DFT results

According to WC, MoW2Si6 (space group Immm) (remark: doubtful: it includes the strain energy of another functional's geometry) has a ΔE_f of -0.5 eV per atom. According to HSE06, a sheet of ordered BiSbSe0.5S0.5Te2 has a theoretical band gap of 1.1 eV. According to rVV10, a Se_{S}^{0} center in MoSSe (space group Pnma) (24-atom cell, from the pure elements) has an E_f of 0.6 eV. According to PBE+D3(BJ), CuSbPCl (space group P3m1) has a volume per atom of 20 A^3/atom. According to AM05, the (100) surface of La3Sc (space group Imm2) (3.6 Å film) has a density of states within about 0.2 eV of the Fermi energy of 2.672 states/eV per atom. At the PBEsol level, a Cu_{i}^{0} center in In2Sc2YN5 (space group R-3m) (30-atom cell, from the pure elements) shows an E_f of 4.4 eV. According to r2SCAN, a v_{Si}^{0} center (site 2 of 5) in SnSi5Ge6 (space group Pm) (24-atom cell, from the pure elements) (remark: doubtful) has an E_f of 2.6 eV. At the PBEsol level, the (110) surface of tetrataenite (FeNi) (8.7 Å film) shows an avg. NN distance r_NN of 2.438 Å, a height difference between the highest and lowest nuclei in the film of 6.959 Å and a minimum distance between any two atoms of 2.422 Å.